Task: estimate the DFT (r2SCAN) result for Ti3CO3 [#11].
Answer: 450 nm reflectance 19 %, 550 nm reflectance 23 %, 633 nm reflectance 42 % and 650 nm reflectance 45 %

Q: What does DFT (r2SCAN) give for HfTiMn2 [#225]?
A: The absorption cross section per unit volume of a small sphere in water from 400 to 700 nm is 17 μm²/μm³ and the absorption cross section per unit volume of a small sphere in water from 700 to 1350 nm is 10 μm²/μm³.

Task: estimate the hybrid DFT (HSE06) result for Tl2HgUI6 [P1].
Answer: computed minimum vertical gap between the valence and conduction bands 2.39 eV

Q: What does r2SCAN+rVV10 give for CsKCd2Cl6 [#63]?
A: The shortest Cd–Cl bond length is 2.43 angstrom, the shortest K–Cl bond length is 3.16 angstrom and the shortest Cs–Cl bond length is 3.36 angstrom.

Q: What does DFT (r2SCAN) give for B2 MgAu [#221]?
A: The imaginary part of the interband dielectric function at 0.5 eV is 12, the imaginary part of the interband dielectric function at 0.75 eV is 15, the imaginary part of the interband dielectric function at 1 eV is 17, the imaginary part of the interband dielectric function at 1.25 eV is 23, the imaginary part of the interband dielectric function at 1.5 eV is 33 and the imaginary part of the interband dielectric function at 2 eV is 12.

Task: estimate the DFT (r2SCAN) result for InNbO4 [#30].
Answer: number of electrons in occupied 5s states per In atom 0.5, centroid of the occupied In 5s PDOS (E_VBM = 0) -4.80 eV, number of electrons in occupied 5p states per In atom 0.7, centroid of the occupied In 5p PDOS (E_VBM = 0) -3.24 eV, number of electrons in occupied 4d states per Nb atom 2.5 and centroid of the occupied Nb 4d PDOS (E_VBM = 0) -3.46 eV

Q: What does DFT (r2SCAN) give for La3NiPt [P21/m]?
A: The total DOS at the Fermi energy calculated with SOC is 0.76 per eV per atom and the binding energy per atom relative to free atoms (SOC included) is 4.86 eV per atom.

Q: What does DFT (r2SCAN) give for Hf2Ni9As [#123]?
A: The density of states at the Fermi level is 0.32 per eV per atom.

Task: estimate the DFT (r2SCAN) result for BaSrW2O8 [#119].
Answer: E_form -2.82 eV per atom

Task: estimate the DFT (r2SCAN) result for Ca2Pd2Sn [#15].
Answer: elastic stiffness constant C11 105 GPa, elastic stiffness constant C12 44.3 GPa, elastic stiffness constant C13 56.8 GPa, elastic stiffness constant C22 92.7 GPa, elastic stiffness constant C23 50.2 GPa and elastic stiffness constant C33 94.1 GPa

Q: What does r2SCAN+rVV10 give for TlOsOBr4 [#12]?
A: The 450 nm reflectance is 23 %, the 550 nm reflectance is 26 %, the 633 nm reflectance is 27 % and the 650 nm reflectance is 27 %.

Task: estimate the DFT (r2SCAN) result for Y3C5 [#123].
Answer: intraband plasma frequency 2.65 eV, root-mean-square Fermi velocity 4.81 ×10⁵ m/s, figure of merit ρ0λ 37.4 ×10⁻¹⁶ Ω m², ħω_p,min 1.61 eV, ħω_p (max) 3.04 eV and ρ0λ along the best axis 28.8 ×10⁻¹⁶ Ω m²